(11-22) grain-boundary interface in ruthenium
functional: r2SCAN (relaxing)
boundary energy: 0.792 J/m²
excess volume: 0.131 Å
specific resistance: 0.3886 fΩ m²